Crystal	System	Method	Remark	Zn 2p3/2 binding energy (referenced to the vacuum level of the adsorbate-free surface, calibrated to one measured line) [eV]
clean amorphous InGaZnO4	surface Zn atom (bonded to 3 O, and to Cl of the adsorbate; 1.7 Å below the adsorbate-free surface's top heavy atom) beside intact adsorbed Si2Cl6, surface coverage 0.86 nm⁻²	HSE06 ΔSCF on r²SCAN+rVV10 geometries	its lab check passed, but had no case like this; one small patch, and a learned potential made the glass; its calibration, in a metal, may not carry over; at best metastable, as a reacted form is lower	1027.78